Simulation summary

Q: What does LAK on r2SCAN geometries give for a Zn atom (bonded to 4 O at 1.93 to 2.10 Å) in amorphous In-Zn oxide (In:Zn = 1:5) (defect-free, quenched sample 2) (remark: such values missed their lab check; a learned potential made the glass; the sign means little, as η is near 1)?
A: The ⁶⁷Zn C_Q is -16.7 MHz.

Task: estimate the r2SCAN with semicore states result for a Zn atom (bonded to 4 O at 1.93 to 2.07 Å) in amorphous In-Zn oxide (In:Zn = 5:1) (defect-free, quenched sample 2) (remark: such values missed their lab check; a learned potential made the glass; the sign means little, as η is near 1).
Answer: ⁶⁷Zn C_Q 20.8 MHz

Task: estimate the HSE06 on r2SCAN geometries result for a Zn atom (bonded to 4 O; 2.51 Å from the defect) at interstitial H (charge +1; as a hydroxyl; nearest metals Zn at 2.5 Å, Zn at 2.5 Å, In at 2.8 Å, Zn at 3.4 Å and In at 3.5 Å) in low-density a-InGaZnO4 (ρ = 5.53 g/cm³) (remark: such values missed their lab check; a learned potential made the glass; the sign means little, as η is near 1).
Answer: ⁶⁷Zn C_Q 16.7 MHz

Q: What does LAK on r2SCAN geometries give for a Zn atom (bonded to 4 O; 2.90 Å from the defect) at an O vacancy holding one H (charge -1; as H on metal; the missing O was bonded to 1 In and 3 Zn; nearest metals Zn at 1.5 Å, Zn at 2.0 Å, Zn at 2.1 Å, In at 2.1 Å and In at 3.5 Å) in In-Zn-O in the amorphous phase (In:Zn at. ratio 1:3) (remark: such values missed their lab check; a learned potential made the glass; it may ionize in a larger cell; metals trap two of the electrons, and in HSE06 such forms are almost never as stable as charge +1)?
A: The ⁶⁷Zn C_Q is 17.5 MHz.